Ni10Mn (#12), +2.4% uniaxial strain parallel to [010]; PBEsol; mean density of states in a window of roughly ±0.4 eV centred on EF: 1.441 states/eV per atom; spin polarisation near the Fermi level: -40.47 %; largest atomic spin magnetic moment: 3.055 Bohr magnetons; energy difference ΔE with respect to the unstrained lattice: 3.250 meV atom⁻¹; uniaxial stress (tension positive): 4.223 GPa
In2Si2O7 (Fd-3m), +1.8% shear strain between [001] and [110]; PET-OMAD-S (machine-learned potential); energy difference ΔE with respect to the unstrained lattice: 0.785 meV atom⁻¹; σ_shear: 1.445 GPa
NaSbSe2 (#166); PBEsol; calculated direct band gap: 0.884 eV [measured: NaSbSe2 (Fm-3m): band gap 1.3 eV (298 K, approximate)]
Sr3GeO5 (#215); HSE06; effective mass of electrons: 0.40 m₀
Pb2ZnPt2 (#164); HSE06; lowest zone-center optical phonon frequency (negative if imaginary): 58.18 cm-1
Mg2Ge2P3As (#38), P1 configuration, 50% heteroatomic pairs; LDA; mean density of states in a window of roughly ±0.4 eV centred on EF: 0.224 states/eV per atom
CoRhV2 (#123), lattice parameters set to V2RhPt values; HISS; mean density of states in a window of roughly ±0.2 eV centred on EF: 0.821 states/eV per atom; average band velocity magnitude at EF: 4.577 10⁵ m/s
MgCa2Si2S7 (#113); vdW-DF2; strong-absorption edge at α = 10 × 10⁴ cm⁻¹: 3.944 eV; power reflection coefficient at 589 nm: 16.92 %; 589 nm refractive index: 2.398; Im(ñ) at 589 nm: 0.000; 193 nm refractive index: 2.261; Im(ñ) at 193 nm: 1.560